Computed values

C3Ta2Ti in C2/m, No. 12; TM; V/N 10.7 Å³/atom
AgCo4ZnZr4 in C2/m, No. 12; r²SCAN; V/N 16.0 Å³/atom